## YSc2Ga3N6 (Cm), in the YSc2In3N6 lattice
DFT (PBEsol) results
mean distance to the closest neighbouring atom: 2.075 Å
mean distance d_avg of the 6 nearest atoms from the Ga site: 2.321 Å

## MoReS4, 2D form, both in-plane lattice constants changed by -0.8%
DFT (PBE) results
mean distance to the closest neighbouring atom: 2.394 Å
geometric thickness (center to center of the outermost atoms): 3.304 Å
shortest S–neighbor distance in the first coordination shell: 2.378 Å
distance from sulfur to the furthest atom in its first coordination sphere: 2.460 Å

## Os2AgZn4Ga (R-3m), in the Os2MgZn4Ga lattice
DFT (PBE) results
mean distance to the closest neighbouring atom: 2.642 Å
mean distance d_avg of the 8 nearest atoms from the Ag site: 2.652 Å

## Ti3Cr2N5 (C2/m), ε_biax = +1.6% in the (010) plane, all other strains zero
DFT (PBEsol) results
mean distance to the closest neighbouring atom: 2.073 Å
shortest Ti–neighbor distance in the first coordination shell: 2.064 Å
distance from titanium to the furthest atom in its first coordination sphere: 2.175 Å